Computed values

We ran PBEsol on Cr2WNi9 (P-3m1) and found that its E_mix (ref. CrNi₃ and WNi₃, both Pm3̄m) is -46.98 meV per atom, its Voigt-Reuss-Hill Poisson ratio ν_VRH is 0.295, its aggregate compressional wave velocity V_P is 6.124 km/s, its S-wave velocity of the polycrystalline material is 3.300 km/s and its Debye temperature from elastic constants is 492.0 K.